First-principles data

## Sn2SeS3 (space group R-3m)
r2SCAN+rVV10 results
remark: doubtful: it includes the strain energy of another functional's geometry
formation energy: -0.5 eV per atom

## Al3VO6 (space group Pc)
PBE+U results
formation energy: -3.2 eV per atom

## TiWSe2Te2 (space group P3m1)
PET-OMat-S (machine-learned potential) results
remark: doubtful: it includes the strain energy of another functional's geometry
formation energy: -0.5 eV per atom

## GdHgPb (space group P63/mmc)
DFT-PBE results
formation energy: -0.3 eV per atom

## zirconium oxide sulfide (space group P213)
DFT-PBE results
remark: doubtful: it includes the strain energy of another functional's geometry
formation energy: -2.5 eV per atom

## Mo2SSe2Te (space group Pm)
r2SCAN+D3(BJ) results
formation energy: -0.7 eV per atom

## SbGaSe2Te (space group R3m)
DFT (LDA) results
remark: doubtful: it includes the strain energy of another functional's geometry
formation energy: -0.2 eV per atom

## Rb2YAuCl6 (space group Fm-3m)
WC results
remark: doubtful: it includes the strain energy of another functional's geometry
formation energy: -1.8 eV per atom

## VReSe4 (space group P-6m2)
PBE+D3(BJ) results
formation energy: -0.4 eV per atom

## ScCu2AlO4 (space group P2/m)
DFT-PBE results
formation energy: -2.2 eV per atom

## Co6NbTa (space group P4/mmm)
RPBE results
remark: doubtful: it includes the strain energy of another functional's geometry
formation energy: -0.1 eV per atom

## zirconium disulphide (space group P42/nmc)
DFT-PBEsol results
formation energy: -1.4 eV per atom
experimental value: ZrS2 (α, P-3m1): formation enthalpy -577.39 kJ/mol (298 K)

## Mn3Zn2O5 (space group I4/mmm)
DFT-PBEsol results
formation energy: -1.3 eV per atom

## SnWS4 (space group P-3m1)
DFT-r2SCAN results
remark: doubtful: it includes the strain energy of another functional's geometry
formation energy: -0.4 eV per atom

## SiGe (space group P3m1)
DFT-PBEsol results
formation energy: 0.0 eV per atom

## Ga2SbAs (space group Pmn21)
DFT-r2SCAN results
formation energy: -0.3 eV per atom